DFT results

At the PBE level, Al2 Sn1 in P$\bar{3}$m1 shows a B$_0$ of 56 GPa.

At the MACE-MPA-0 (machine-learned potential) level, Hf4CN3 in I4/mmm (at 16 GPa) shows an atomic volume of 11.2 A^3/atom.

According to RPBE, Cu1 F4 Mn1 in Cmmm (remark: doubtful: it includes the strain energy of another functional's geometry) has a ΔE$_f$ of -1.89 eV per atom.

At the LAK level, Al1 C2 W3 in P6$_3$/mmc (remark: doubtful: it includes the strain energy of another functional's geometry) shows a ΔE$_f$ of 0.20 eV per atom.

According to PBE, ordered YSc$_{1.5}$Ga$_{0.5}$N$_3$ in Cm has a ΔE$_f$ of -1.45 eV per atom.

At the PBE level, Bi1 Nb1 O8 Si2 in I$\bar{4}$m2 shows a harmonic average of the effective mass of holes over crystal directions of 0.592 m_0.

According to rev-vdW-DF2, S1 Se1 Sn1 Zn1 in P$\bar{6}$m2 has a calculated smallest direct gap of 1.060 eV.

At the revPBE level, Al1 Ga2 Lu1 O6 in Cm (remark: doubtful: it includes the strain energy of another functional's geometry) shows a ΔE$_f$ of -2.40 eV per atom.

According to PBE, K6 O7 Si2 in P2$_1$/c (+4.5% biaxial strain in (100), no Poisson relaxation) has an electron band mass of 0.48 m_0.

At the PBEsol level, antiperovskite Ca$_3$SnO in Pm$\bar{3}$m (+2.25% [001]/[110] shear strain) shows a minimum optical phonon frequency ω$_{min}$ at the Γ point (imaginary modes negative) of 109.1 cm⁻¹.

At the PBEsol level, silver bismuth sulfide in R$\bar{3}$m (+2.4% [11$\bar{2}$0] uniaxial strain) (remark: without LO-TO splitting) shows a top zone-centre optical mode of 249 cm⁻¹.

According to HSE03, a sheet of MoO3 (+1% uniaxial strain in its plane, at right angles to a shortest lattice vector, other dimensions held) has a calculated band gap of 3.09 eV.